crystal  space group  functional  volume [Å³/atom]
hexagonal NaZnAs  P-6m2  hybrid DFT (HSE06)  23